Bi3SbS2Te4 (Pm, #6), two-dimensional (2D) nanosheet, layer count 1 by HSE06+D3 => calculated minimum vertical band gap 1.448 eV
Sn3Si8C3 (Cm, #8) by PBEsol => a-axis length 5.919 Å, unit-cell parameter b 3.420 Å, c lattice constant 24.70 Å
ordered Cs2Cd0.5Zn0.5Pb (C2/m, #12), Ag substituting for Cd, substituted fraction x = 1/4 by r2SCAN => a-axis length 8.572 Å, unit-cell parameter b 12.06 Å, c lattice constant 7.193 Å, doped-site bond distance d_avg, averaged over the 2 nearest neighbours 2.787 Å, ΔV_atom/V_atom -0.607 %
Nb5Cu4Si4 (I4/m, #87), Au substituting for Cu, dopant: Au, 12.5% by HSE06 => electronic density of states near the Fermi level (within about 0.4 eV) 0.261 states/eV per atom